{"formula": "MoGe₂ (molybdenum digermanide)", "case": "slab cut parallel to the (001) plane, ≈8-Å-thick layer", "xc": "r²SCAN", "work function φ [eV]": 4.52}
{"formula": "Al₄GeO₈", "sg": "C2/m, no. 12", "case": "(0 0 1) face, d_slab = 15.2 Å", "xc": "rigid-ion Morse (force field)", "surface energy [J/m²]": 2.41}
{"formula": "Mo₅W", "sg": "P2/m, no. 10", "case": "(1 0 0) face, d_slab = 5.4 Å", "xc": "GGA-PBE", "DOS near EF (about ±0.2 eV) [states/eV per atom]": 1.198}
{"formula": "Ga3AsSb2", "sg": "Imm2", "xc": "r²SCAN", "calculated bandgap energy [eV]": 0.31}
{"formula": "ordered Bi₂S₀.₅Se₂.₅", "sg": "C2/m, no. 12", "case": "two-dimensional structure, 1-layer-thick film", "xc": "PET-OMat-S+D3(BJ) (machine-learned potential)", "ΔEf [eV/atom]": -0.35}
{"formula": "ordered Sc₀.₅In₀.₅N", "sg": "Pmm2, no. 25", "case": "C-for-N substitution (site 5 of 6), doped with 16.7% carbon", "xc": "SCAN", "remark": "doubtful: the moment doesn't fit the electron count, so bands are partly filled on this k-mesh", "total magnetization of the cell [Bohr magnetons]": 0.779, "maximum atom-resolved spin moment [Bohr magnetons]": 0.290}
{"formula": "ordered In₁.₅Al₀.₅NP", "sg": "Cmm2, no. 35", "xc": "vdW-DF2", "remark": "doubtful", "DOS near EF (about ±0.4 eV) [states/eV per atom]": 0.066}
{"formula": "ordered YSc₀.₅Al₀.₅N₂", "sg": "Cm, no. 8", "xc": "r²SCAN", "mean high-frequency relative permittivity": 5.844, "long-wavelength refractive index n∞ averaged over polarisation directions": 2.417}